DFT results

lanthanum sesquiselenide [P2_1/m], neutral interstitial La, 30-site supercell | HSE06 hybrid DFT | calculated largest energy gap near the Fermi level 1.168 eV | calculated E_LUMO − E_HOMO 0.000 eV; vs experiment: undoped La2Se3 (I-43d): band gap = 2.3 eV
Zn2SSe [Pm] | LDA+U | calculated largest energy gap near the Fermi level 1.642 eV | calculated E_LUMO − E_HOMO 1.642 eV